{"compound": "LaNaSi2Te2O12", "space_group": "P312", "method": "DFT-HSE06", "calculated VBM–CBM gap [eV]": 5.34}
{"compound": "ScBiO4", "space_group": "P2/c", "method": "HSE06+D3", "calculated VBM–CBM gap [eV]": 2.93}